Simulation summary

formula & symmetry & system & theory & remark & total spin moment ms of the cell [μ_B] & highest spin moment of any atom [μ_B] \\
\hline
Ag2SiS3 & P2_1/c & Sb at the S position (site 3 of 3), substitution level 1/12 & DFT-PBEsol & doubtful: the moment doesn't fit the electron count, so bands are partly filled on this k-mesh & 0.889 & 0.132 \\